Within DFT-r2SCAN, monoclinic hafnium oxide in P2_1/c (gap: HSE06, wavelength: 589, thickness: 500) is found to have a calculated Kane energy E_P of the lowest direct interband transition of 0.54 eV. Within r²SCAN+U, manganese titanium fluoride (MnTi2F9) in Cc (remark: the magnetic order is undecided) is found to have a total magnetic moment per atom of 0.50 μ_B/atom. Within HSE06 with spin-orbit coupling, fluorite thorium dioxide is found to have an energy gap E_g from HSE06 with spin-orbit interaction of 6.09 eV and a topological bandgap E_g,topo (HSE06) of 0.00 eV. The (1 1 1) face of silver gallium chromium sulfide (AgGaCr4S8) in F-43m was studied in DFT-r2SCAN (remark: may be polar), where its surface energy σ equals 0.86 J m-2.